Simulation summary

Task: estimate the DFT (PBEsol) result for WPdNi<sub>4</sub> (F-43m, #216).
Answer: ν<sub>H</sub> 0.297, polycrystalline longitudinal sound velocity 5.906 km s⁻¹, transverse elastic wave velocity in the polycrystal 3.172 km s⁻¹ and θ<sub>D</sub>^el 465.0 K

Q: What does DFT (PBEsol) give for BaSrSn (F-43m, #216)?
A: The ν<sub>H</sub> is 0.288, the polycrystalline longitudinal sound velocity is 3.063 km s⁻¹, the transverse elastic wave velocity in the polycrystal is 1.671 km s⁻¹ and the θ<sub>D</sub>^el is 156.4 K.